Calculated properties

When hafnium silicide (HfSi) [Fm-3m] is calculated with sX-LDA, the density of states N(E) averaged over approximately E_F ± 0.4 eV is 0.226 states/eV per atom. We ran rev-vdW-DF2 on In5SbTe9 [P31m] and found that its volume per atom is 31.8 Å³/atom. We ran vdW-DF-cx on a (110)-oriented surface of La4AgAl intermetallic [P4/mmm] (5.4 Å thin film) and found that its workfunction is 2.51 eV. When a (110)-oriented surface of Y3Cu4Zn2 intermetallic [C2/m] (15.5 Å thin film) is calculated with HISS, the density of states N(E) averaged over approximately E_F ± 0.2 eV is 0.614 states/eV per atom. We ran MACE-MPA-0 (machine-learned potential) on a (110)-oriented surface of AgCu5 intermetallic [P4/mmm] (7.5 Å thin film) and found that its surface energy per unit area is 1.17 J m⁻². When SrPdP [P-6m2] is calculated with PBEsol, the compression modulus is 83 GPa. We ran rSCAN on a (100) film of GaSb (about 14 Å thick, with As for the outermost Sb) and found that its density of states N(E) averaged over approximately E_F ± 0.2 eV is 0.337 states/eV per atom. When indium arsenide (InAs) is calculated with TPSSh, the computed energy gap between occupied and unoccupied states is 0.266 eV. We ran PET-OMAD-S (machine-learned potential) on a neutral La vacancy defect (v_La) in calcium lanthanum telluride (CaLa6Te8) [I4/mmm] (30-atom supercell, referenced to the pure elements) and found that its E_form is 2.32 eV. We ran r2SCAN on a Sc-on-Y substitution (Sc_Y) in strontium yttrium copper sulfide (SrYCuS3) [Cmcm] (1/6 substitution) and found that its lattice parameter along the a axis is 3.916 Å, its lattice parameter b is 13.00 Å, its cell length c is 10.17 Å, its mean dopant–neighbour distance over the 6 closest atoms is 2.637 Å and its lattice volume change on a per-atom basis is -1.038 %. We ran PBEsol on barium gold aluminum germanide (BaAuAl2Ge) [I4mm] (remark: without LO-TO splitting) and found that its highest optical phonon frequency at Γ is 281 cm-1. We ran r2SCAN on an YRhPO(100) slab [P4/nmm] (3.9 Å thin film) and found that its workfunction is 4.63 eV. We ran GW (G₀W₀@r2SCAN) on Cd5Hg2ZnS8 [P1] and found that its computed largest gap near E_F is 1.463 eV and its computed energy gap between occupied and unoccupied states is 1.463 eV. We ran PBEsol on a neutral Si vacancy in a sheet of SiAsS (36-atom cell) and found that its workfunction is 5.36 eV. When a (100)-oriented surface of strontium indium oxide (Sr2In2O5) [C2/m] (9.6 Å thin film) is calculated with r2SCAN, the surface energy per unit area is 0.68 J m⁻². When a neutral Cu vacancy (site 3 of 4) in PdAgCu4Sn2 [Pm] (32-atom cell) is calculated with HSE06, the density of states N(E) averaged over approximately E_F ± 0.4 eV is 0.263 states/eV per atom. When Te substituting for Ge (6-fold site) in CaGe2O5 [Pbam] (1 in 8) is calculated with GW (G₀W₀@r2SCAN), the computed largest gap near E_F is 3.417 eV and the computed energy gap between occupied and unoccupied states is 3.417 eV. When a neutral Te vacancy defect (v_Te) (3-fold site) in a sheet of Sb2Te5 (Sb-rich environment, 35 atoms per supercell) is calculated with r2SCAN (remark: doubtful: it includes the strain energy of another functional's geometry), the E_form is 0.89 eV. We ran HSE06 on the (100) surface of Sr2CuFeO3S [P4/nmm] (9.6 Å film) (remark: doubtful: a reported test of magnetic order or of stability may not show what is said of it) and found that its computed E_gap is 1.04 eV. We ran PBEsol+DMFT on a neutral I vacancy defect (v_I) in Mo3S3I [R-3] (supercell of 28 atoms) and found that its largest long-lived d-shell local moment in the paramagnetic state is 0.245 Bohr magnetons and its maximum equal-time d-shell moment is 1.720 Bohr magnetons. When the (10-10) surface of MgY4Zn2Al [R-3m] (5.9 Å film) is calculated with PBEsol, the density of states N(E) averaged over approximately E_F ± 0.2 eV is 1.096 states/eV per atom. We ran HISS on TiTaMn intermetallic [I4mm] and found that its computed E_gap is 0.00 eV. We ran r2SCAN on a (110)-oriented surface of TiTaIr2 intermetallic [P4/mmm] (10.2 Å thin film) and found that its density of states N(E) averaged over approximately E_F ± 0.2 eV is 0.682 states/eV per atom. When a neutral Ni vacancy defect (v_Ni) in titanium nickel germanide (TiNiGe) [P4/nmm] (supercell of 24 atoms) is calculated with HISS, the density of states N(E) averaged over approximately E_F ± 0.4 eV is 0.281 states/eV per atom. We ran optB88-vdW on FeMoO4Cl [P4/nmm] (remark: not the ground state) and found that its computed E_gap is 0.40 eV. We ran r2SCAN-L on Ti2SiAsTe2 [P-4m2] and found that its density of states N(E) averaged over approximately E_F ± 0.2 eV is 0.353 states/eV per atom. When the (101) surface of IrAuSn4 [P4/mmm] (15.0 Å film) is calculated with r2SCAN+SOC, the density of states N(E) averaged over approximately E_F ± 0.2 eV is 0.395 states/eV per atom. When a neutral vanadium-on-Ir antisite defect (next to 11 Ir and 1 V) in VIr8 intermetallic [I4/mmm] (supercell of 27 atoms) is calculated with r2SCAN, the density of states N(E) averaged over approximately E_F ± 0.4 eV is 0.887 states/eV per atom. We ran LDA on a Pb-on-Sc substitution (Pb_Sc) in AlB2-type ScB2 (1/8 substitution) (remark: doubtful: it includes the strain energy of another functional's geometry) and found that its substitution energy E_sub is 6.03 eV. When Au substituting for W in 2H-WS2 [P63/mmc] (1 in 8) is calculated with OFR2 (remark: doubtful), the total spin moment m_s of the cell is 1 Bohr magnetons. When copper chromium sulfide (Cu2CrS4) [P-42m] is calculated with rVV10, the compression modulus is 32 GPa. We ran TASK on Cu2Ga2Te3S [C2] and found that its conduction-band effective mass is 0.14 mₑ.